Relaxed structures from a DFT study of the aqueous cleavage of the Hf-N bond of Hf(OH)3-NH2 (a cluster model of the oxidised surface of a nitride of Hf) by acid hydrolysis with H3O⁺; 3 further explicit waters, hydrolysis

They can include metastable forms and fragments. Learned potentials proposed many of the starting structures.

The products' complex (14 H, 1 Hf, 1 N and 7 O atoms, charge +1, singlet), relaxed in B3LYP-D4 in a continuum of water:
23
pbc="F F F"
O -1.26 -2.688 0.464
Hf 0.498 -1.201 0.039
O 1.15 -1.91 1.824
O -0.922 -0.387 -1.249
N 0.953 2.8 -0.533
O 1.905 0.247 -0.276
O 1.32 -2.564 -1.189
O -0.739 0.188 1.448
O -1.744 1.929 -0.361
H -1.054 -3.514 0.93
H 0.732 -1.912 2.695
H -0.93 -0.676 -2.172
H 1.255 3.399 0.243
H -1.842 -2.929 -0.275
H 2.776 0.207 0.144
H 1.242 3.231 -1.417
H 1.385 1.836 -0.436
H 1.091 -3.501 -1.242
H -1.583 1.082 -0.874
H -0.294 0.526 2.24
H -1.187 0.954 1.012
H -0.083 2.699 -0.513
H -2.667 2.186 -0.505
